Simulation summary

Formula, Symmetry, System, Functional, Lattice thermal conductivity along the a axis within a single 100 nm grain [W/(m·K)], Phonon thermal conductivity in the b direction inside one 100 nm grain [W/(m·K)], Intragrain lattice thermal conductivity along c for a grain size of 100 nm [W/(m·K)]
AlCrGeO₆, P4₂nm, at 600 kelvin, r2SCAN+U, 5.2, 5.2, 5.9
NdZnAsO, P4/nmm, at 300 kelvin, r2SCAN, 5.7, 5.7, 1.5